Simulation summary

Calculations on the reaction H2O2* → OOH* + H* on Mo(110) precovered with 8.9 Cl per nm² (1.12 nm² cell) with harmonic transition-state theory on r²SCAN+rVV10//rev-vdW-DF2 (remark: the same calculation in rev-vdW-DF2 missed its lab check on clean surfaces' barriers; only an estimate, as no saddle converged; may be too fast, as any rise to the separated fragments isn't counted; a reactant or product has no intact minimum) yield a log10 of the reaction probability per collision from the gas (300 °C, if the layer doesn't block it) of -7.4. Calculations on the bond-breaking step H2O* → OH* + hydrogen adatom on ruthenium (0001) with a preadsorbed CH3 density of 6.9 nm⁻² (simulation cell of 1.02 nm² in the surface plane) with harmonic transition-state theory on rev-vdW-DF2 (remark: this method missed its lab check on clean surfaces' barriers; any barrier to entering the layer is left out) yield a log10 of the reaction probability per collision from the gas (300 °C, if the layer doesn't block it) of -3.4. Calculations on the conversion of surface-bound CH3CH2I to surface-bound CH3CHI and one H adatom on Rh(111) with acac preadsorbed at an areal density of 1.9 nm⁻² (1.57 nm² cell, acac: acetylacetonate) with harmonic transition-state theory on RPBE//rev-vdW-DF2 (remark: any barrier to entering the layer is left out) yield a log10 of the reaction probability per collision from the gas (300 °C, if the layer doesn't block it) of -15.0.